Task: estimate the ωB97M-V//r2SCAN+rVV10 result for the reaction O-[C3H9Si]* + Hf(NO3)4 → O-Hf(NO3)3* + [C3H9Si]NO3 at a full inhibitor layer of (dimethylamino)trimethylsilane (bound by SiMe3(NMe2) + H* → SiC3H9* + C2H7N; 2.5 per nm²), less one molecule per cell, on OH-terminated amorphous HfO$_{2}$ (6.7 OH nm⁻²) (1.19 nm² periodic slab model) (remark: not checked against measurements; one patch of a glass that a learned potential made).
Answer: energy of the transition state with respect to the separated reactants -0.34 eV, barrier height measured from the adsorbed state 2.08 eV, reaction energy with the products still adsorbed, referenced to the separated reactants -0.87 eV and reaction energy between isolated reactants and isolated products -0.24 eV